formula; space group; case; method; enthalpy of formation [eV/atom]; observed
LiMgMn3N3; P21/m, no. 11; -; r2SCAN meta-GGA; -0.5; -
V5SnC3H; Pmn21, no. 31; -; DFT (PBE); -0.4; -
MgMnPF; P4/nmm, no. 129; -; r2SCAN meta-GGA; -1.6; -
double perovskite Sr2GdRuO6; -; -; r2SCAN meta-GGA; -2.7; -
CuSbSCl2; Cmc21, no. 36; -; HSE06+D3; -0.6; -
CuMn2O4 (copper manganite); R-3m, no. 166; -; r2SCAN meta-GGA; -1.7; -
MnCu2Zn; P4/mmm, no. 123; -; r2SCAN meta-GGA; -0.1; -
PbIBr (lead bromoiodide); Pnma, no. 62; -; HSEsol; -0.8; -
TiV2B6; R-3m, no. 166; -; DFT (PBE); -0.8; -
LiLaGeO4; I-4; -; DFT (PBE); -2.4; -
HoAg2Si2; I4/mmm; -; r2SCAN meta-GGA; -0.4; -
ZrCu2Zn; Fm-3m, no. 225; -; DFT (PBE); -0.2; -
KIr4As3; P4/mmm, no. 123; nonmagnetic calculation; r2SCAN meta-GGA; -0.3; -
zircon-type ZrSiO4; -; -; DFT (PBE); -3.1; formation enthalpy -2023.8 kJ/mol (zircon, 298 K)
Li2Mn2GaTe5; P1, no. 1; -; r2SCAN meta-GGA; -0.7; -
GeC4F3; P1, no. 1; -; r2SCAN+rVV10; -1.2; -